Simulation summary

crystal & symmetry & functional & remark & result \\
\hline
Au3Ag4In5 & Cm, No. 8 & SevenNet-0 (machine-learned potential) & without LO-TO splitting & ω_max(Γ) 161 1/cm \\
Sn2Ge5Te7 & C2/m & mBJ & - & calculated bandgap energy 0.00 eV \\
InAlO3 & R-3 & DFT-PBEsol & - & K_0 199 GPa \\
Hf2ZrO6 & Immm, No. 71 & SCAN & - & calculated bandgap energy 4.02 eV \\